Calculated properties

With DFT (LDA), we obtain for PtPdNi2Si2Ge2 in Pm (remark: doubtful: it includes the strain energy of another functional's geometry) an energy of mixing from PtPdNi2Ge4 and PtPdNi2Si4 in the Pm structure of 9.705 meV/atom.